First-principles data

When the reaction Rh(acac)(CO)2* → Rh(CH3C(O)CHC(CH2)O)(CO)2* + H* on Rh(111) precovered with 10.2 O per nm² (1.57 nm² cell, acac: acetylacetonate) is calculated with harmonic transition-state theory on r2SCAN+rVV10//rev-vdW-DF2 (remark: the same calculation in rev-vdW-DF2 missed its lab check on clean surfaces' barriers; the slab's lower magnetic state isn't used; may be too fast, as any rise to the separated fragments isn't counted), the log₁₀ of the forward rate constant kf (s⁻¹) at 200 °C is -2.4, the log₁₀ of the forward rate constant kf (s⁻¹) at 300 °C is 0.2, the log₁₀ of the forward rate constant kf (s⁻¹) at 400 °C is 2.1 and the log10(sr) at 300 °C, with sr the reactive sticking coefficient without blocking by the layer is -6.4.